Simulation summary

With DFT (r2SCAN), we obtain for rhombohedral MnCoF6 [R-3, rhombohedral] (remark: not the ground state) a formation energy from the elements of -2.55 eV/atom.
With PET-OMat-S (machine-learned potential), we obtain for hexagonal SrPdCd4 [P-6m2, hexagonal] a formation energy from the elements of -0.34 eV/atom.
With DFT (PBEsol), we obtain for Lu2SiSe [R-3m] a formation energy from the elements of -1.24 eV/atom.
With DFT (r2SCAN), we obtain for tetragonal Y2ZnAlC [P4/mmm, tetragonal] a formation energy from the elements of -0.43 eV/atom.
Calculations on orthorhombic Sr2Au2AsPO8 [Amm2, orthorhombic] with AM05 (remark: doubtful: it includes the strain energy of another functional's geometry) yield a formation energy from the elements of -1.68 eV/atom.
Calculations on Ti2W2Ru [I4/mmm] with DFT (LDA) (remark: doubtful: it includes the strain energy of another functional's geometry) yield a formation energy from the elements of -0.39 eV/atom.
With hybrid DFT (HSE06), we obtain for ZnIn2SiP4 [I-42m] a formation energy from the elements of -0.33 eV/atom.
With DFT (PBEsol), we obtain for monoclinic AgHg2InS4 [Cm, monoclinic] a formation energy from the elements of -0.30 eV/atom.
With DFT (LDA), we obtain for LaNiGa [P4/nmm] (remark: doubtful: it includes the strain energy of another functional's geometry) a formation energy from the elements of -0.45 eV/atom.
With DFT (PBEsol), we obtain for tetragonal Ti4V4C3N [I4mm, tetragonal] a formation energy from the elements of -0.80 eV/atom.
Calculations on tetragonal Cu2CrS4 [I-42m, tetragonal] with hybrid DFT (HSE06) (remark: doubtful: it includes the strain energy of another functional's geometry) yield a formation energy from the elements of -0.25 eV/atom.
With rSCAN, we obtain for tetragonal AgLaSn [P4/nmm, tetragonal] (remark: doubtful: it includes the strain energy of another functional's geometry) a formation energy from the elements of -0.68 eV/atom.
With PET-MAD-S 1.6 (machine-learned potential), we obtain for SrPdSi [P63/mmc] a formation energy from the elements of -0.76 eV/atom.
Calculations on orthorhombic AsTaO4 [Pnc2, orthorhombic] with MACE-MPA-0+D3(BJ) (machine-learned potential) yield a formation energy from the elements of -2.26 eV/atom.
With optB88-vdW, we obtain for trigonal WVS3Se [P3m1, trigonal] (remark: doubtful: it includes the strain energy of another functional's geometry) a formation energy from the elements of -0.96 eV/atom.
With DFT (PBEsol), we obtain for tetragonal Cs2SnCl4Br2 [I4/mmm, tetragonal] a formation energy from the elements of -1.54 eV/atom.